First-principles data

ordered K2Na0.5Li0.5BP2 (Cm) was studied in GGA-PBEsol, where its K_0 equals 23 GPa. Sc3Hf5P8 (R-3m) was studied in GGA-PBEsol, where its K_0 equals 134 GPa. Y3CuAl5 (P-62m) was studied in GGA-PBEsol, where its K_0 equals 84 GPa. Within PET-MAD-S 1.6 (machine-learned potential), HfTaIr6 (Fm-3m) is found to have a K_0 of 260 GPa. GaSiGe2C3N (Pm) was studied in HSE, where its K_0 equals 204 GPa. ordered Mo2.5W0.5Si (P-4m2) was studied in HSE, where its K_0 equals 283 GPa. Within GGA-PBEsol, MgRuAs (P-62m) is found to have a K_0 of 145 GPa. Within PET-OMat-S (machine-learned potential), Ba2Cu2CoO2SeS (Cmmm) (remark: doubtful: it relaxed to a cell whose proportions differ from the given one's by over 8%) is found to have a K_0 of 72 GPa. Hf2PdAu3 (P4mm) was studied in GGA-PBEsol, where its K_0 equals 182 GPa. Mg3Zr2 (R-3m) was studied in HISS, where its K_0 equals 57 GPa. Within GGA-PBEsol, Al6P2As3Sb (Pmm2) is found to have a K_0 of 73 GPa. Within PET-OMAD-S (machine-learned potential), ScPdP (P-62m) is found to have a K_0 of 136 GPa. Within PET-OMat-S (machine-learned potential), TiCr2MnO8 (Cm) is found to have a K_0 of 149 GPa. Pb4SnTe5 (I4/mmm) was studied in MACE-MPA-0 (machine-learned potential), where its K_0 equals 38 GPa. Within PET-MAD-S 1.6+D3(BJ) (machine-learned potential), In4Nb2VPO16 (Imm2) is found to have a K_0 of 80 GPa. Within MACE-MPA-0 (machine-learned potential), ordered InAs0.4Sb0.6 (Imm2) is found to have a K_0 of 43 GPa. FePt2Ga (I4/mmm) was studied in MACE-MPA-0 (machine-learned potential), where its K_0 equals 181 GPa. Within GGA-PBEsol, BaNiSn (P213) is found to have a K_0 of 52 GPa. Within GGA-PBEsol, HfZr3CN3 (P4mm) is found to have a K_0 of 264 GPa. Within r²SCAN, In2CrAlO6 (R3) is found to have a K_0 of 195 GPa. Cu5Al4 (I4/mmm) was studied in GGA-PBEsol, where its K_0 equals 129 GPa. Within PET-OMat-S (machine-learned potential), Cr2Nb2C3Si (P3m1) is found to have a K_0 of 209 GPa. Within PET-OMat-S (machine-learned potential), ordered Hg2NI0.75Cl0.25 (P-3m1) is found to have a K_0 of 47 GPa. CaYAuSn (F-43m) was studied in HSE03, where its K_0 equals 60 GPa.